Compound & Symmetry & System & Functional & Work function φ [eV] \\
\hline
monoclinic Sc$_4$SbTe$_4$ & C2/m, #12 & (001) slab, top layer Te, then Sc, Te and Sc & r2SCAN+rVV10 & 4.35 \\
D023 MnPd3 & I4/mmm & (114) surface, ending in MnPd3 over MnPd3 & r2SCAN & 4.76 \\
orthorhombic Ta$_2$Ge & Pnma, #62 & (001) slab, top layer Ta, then Ge & r2SCAN & 4.41 \\
monoclinic Y$_2$BiO$_5$ & P2$_1$/c, #14 & (102) slab, top layer 4 O (out of 10 O), then YBi & r2SCAN & 5.85 \\
antiperovskite Mn3PtN & Pm-3m & (110) surface, ending in MnPtN over 2 Mn & r2SCAN & 4.36 \\
cubic PrCd & Pm$\bar{3}$m, #221 & (100) slab, top layer Pr, then Cd & r2SCAN & 3.00 \\
cubic InTe & Fm$\bar{3}$m, #225 & (110) slab, top layer a half layer of InTe, then InTe & r2SCAN+rVV10 & 4.41 \\
cubic Sc$_6$In$_2$O & Fm$\bar{3}$m, #225 & (111) slab, top layer O, then Sc$_3$In & r2SCAN & 3.82 \\
hexagonal Sc$_2$Ni$_3$Si & P6$_3$/mmc, #194 & (0001) slab, top layer 3 Ni, then Sc & r2SCAN & 4.60 \\
Sc3SnC & Pm-3m & (111) surface, ending in half a plane of C over Sc3Sn & r2SCAN & 4.14 \\
cubic MgAg$_2$Zn & Fm$\bar{3}$m, #225 & (111) slab, top layer a half layer of Ag, then Zn & r2SCAN & 4.22 \\
monoclinic Sc$_7$C$_5$ & C2/m, #12 & (10$\bar{2}$) slab, top layer C, then C and Sc & r2SCAN & 3.53 \\
hexagonal Au$_2$NbVS$_4$ & P$\bar{6}$m2, #187 & (10$\bar{1}$1) slab, top layer a half layer of S, then Au, S and S & r2SCAN & 5.17 \\
tetragonal NiPd$_3$ & P4/mmm, #123 & (102) slab, top layer Pd, then NiPd & r2SCAN & 4.94 \\
rhombohedral Sc$_2$TeSe & R3m, #160 & (10$\bar{1}$1) slab, top layer Sc, then Se & r2SCAN & 3.10 \\
tetragonal CeIr$_2$Si$_2$ & I4/mmm, #139 & (101) slab, top layer a half layer of Ce, then Ir & r2SCAN & 2.67 \\